r²SCAN gives the TaCu$_2$Al(110) surface (space group P4mm) (9.9 Å film) a surface energy of 2.1 J/m2.
GGA-PBEsol gives Mg4CuZn (space group I422) a formation energy of -0.1 eV/atom.
HSE gives a neutral In vacancy (site 2 of 4) in In2PAs (space group Cc) (32-atom cell, from the pure elements) (remark: doubtful: it includes the strain energy of another functional's geometry) a formation energy of 5.1 eV.
HSE predicts that the (11-20) surface of La2Ag2SiSn (space group P3m1) (7.0 Å film) (remark: doubtful: it includes the strain energy of another functional's geometry) has a surface energy of 1.1 J/m2.
LDA gives TlCdAsBr$_6$ (space group P312) an electron effective mass of 1.26 m_e.
r²SCAN+D3(BJ)-ATM predicts that PdGe$_3$P$_2$ (space group P1) has a density of states within about 0.4 eV of the Fermi level of 0.134 states/eV per atom.
GGA-PBEsol gives a neutral boron interstitial (B$_{\mathrm{i}}$) in Nb$_5$Si$_4$ (space group P6$_3$/mcm) (36-atom cell) a density of states within about 0.4 eV of the Fermi level of 0.557 states/eV per atom.
HSE gives the Hg$_2$Zn$_3$Te$_5$(010) surface (space group Cm) (6.6 Å film) a surface energy of 0.2 J/m2.
evGW0@r²SCAN predicts that MgAgInTe$_3$ (space group P1) has a computed band gap of 1.3 eV.
SevenNet-l3i5 (machine-learned potential) gives stannite-type Cu$_2$HgGeTe$_4$ a shear modulus (Hill average) of 16.13 GPa, a Young's modulus (Hill average) of 43.20 GPa, an elastic constant C11 of 57.61 GPa, an elastic constant C12 of 37.44 GPa, an elastic constant C13 of 38.75 GPa and an elastic constant C33 of 58.02 GPa.
GGA-PBEsol predicts that a neutral N vacancy (site 2 of 8) in YSc4In3N8 (space group Pm) (32-atom cell, from the pure elements) has a formation energy of 3.2 eV.
r²SCAN predicts that cadmium at the gallium position (CdGa) (site 1 of 3) in La$_2$Pt$_3$InGa$_4$ (space group C222) (1 in 12) has a substitution energy of 1.1 eV.
r²SCAN gives oxygen at the carbon position (OC) (site 1 of 3) in Hf$_5$TiC$_3$N$_3$ (space group P3m1) (1 in 9) a lattice constant a of 3.217 Å, a lattice constant c of 15.66 Å, a mean distance from the doped site to its 6 nearest neighbours of 2.344 Å and a change in volume per atom of -0.111 %.
r²SCAN gives a film with its surfaces parallel to the (100) planes of AgNiO$_2$ (about 10 Å thick (on the ordered crystal's own axes), with Se for the outermost O) (remark: doubtful) a work function of 5.0 eV.
HSE03 predicts that trigonal Al6Cu2CoRh(11-20) surface (space group P3m1) (film 4.1 angstroms in thickness) (remark: doubtful) has a density of states within about 0.2 eV of the Fermi level of 0.415 states/eV per atom.
optPBE-vdW predicts that the YTe$_2$(100) surface (space group P4/nmm) (6.6 Å film) (remark: doubtful: it includes the strain energy of another functional's geometry) has a surface energy of 0.7 J/m2.
r²SCAN gives MgZn$_2$O$_3$ (space group P3m1) a lattice constant a of 3.250 Å and a lattice constant c of 15.49 Å.
vdW-DF3-opt1 predicts that a neutral scandium-on-molybdenum antisite (ScMo) in ScMoB$_2$ (space group Amm2) (28-atom cell, from the pure elements) (remark: doubtful: it includes the strain energy of another functional's geometry) has a formation energy of 0.5 eV.
r²SCAN+D3(BJ)-ATM gives MoIr$_6$Rh (space group P$\bar{6}$m2) a density of states within about 0.4 eV of the Fermi level of 0.951 states/eV per atom.
r²SCAN+D3(BJ) predicts that Zr4SnSe5Te5 (space group P3m1) has a density of states within about 0.4 eV of the Fermi level of 0.206 states/eV per atom.
N12 predicts that Cd substituting for Zn in ScCo2ZnGe2 (space group P-3m1) (1 in 6) (remark: doubtful: it includes the strain energy of another functional's geometry) has a substitution energy of 1.3 eV.
BEEF-vdW predicts that Si substituting for As (site 2 of 2) in Cs2Mo3As3 (space group P-6m2) (1 in 12) has a density of states within about 0.4 eV of the Fermi level of 0.563 states/eV per atom.
GGA-PBEsol predicts that manganese at the chromium position (MnCr) in CrPt$_6$In (space group P4/mmm) (1 in 4) has a density of states within about 0.4 eV of the Fermi level of 0.874 states/eV per atom, a spin polarisation near the Fermi level of 38.82 %, a net spin moment of the cell of 11.5 μB and a largest spin moment on one atom of 3.811 μB.
GGA-PBEsol predicts that a film with its surfaces parallel to the (110) planes of Ti$_4$AlSb (about 10 Å thick (on the ordered crystal's own axes)) has a lattice constant a of 5.069 Å, a lattice constant b of 6.167 Å, a mean distance to the nearest neighbour of 2.713 Å and a height between the outermost atoms of 8.702 Å.
LDA predicts that the (100) surface of VGeSb (space group P4/nmm) (3.6 Å film) has a magnetic moment of 0.6 μB/atom.
vdW-DF3-opt2 gives the NaAuSe$_2$(010) surface (space group P2$_1$/c) (16.7 Å film) (remark: doubtful: it includes the strain energy of another functional's geometry) a surface energy of 0.8 J/m2.
GGA-PBEsol predicts that Cd substituting for Y in ThSi2-type YSi2 (space group I41/amd) (1 in 18) has a substitution energy of 3.8 eV.
HSEsol gives the MgScNi(110) surface (space group P4/mmm) (6.7 Å film) (remark: doubtful: it includes the strain energy of another functional's geometry) a surface energy of 1.3 J/m2.
GGA-PBEsol gives a neutral S vacancy (next to 2 Cd and 4 Pb) in Pb6CdSnS8 (space group P2/m) (32-atom cell, from the pure elements) a formation energy of 2.3 eV.
r²SCAN gives a neutral hydrogen interstitial (H$_{\mathrm{i}}$) in Sn$_3$GeSi$_{10}$ (space group Cm) (42-atom cell) a largest shift of a host atom of 0.519 Å.
GGA-PBEsol predicts that a film with its surfaces parallel to the (101) planes of Zr$_5$Ga$_3$ (about 7 Å thick, with Si for the outermost Ga) has a computed band gap of 0.0 eV.
TASK gives iodine at the selenium position (ISe) (site 1 of 3) in Cd$_7$ZnS$_5$Se$_3$ (space group P3m1) (1 in 9) a computed gap between filled and empty levels of 0.000 eV.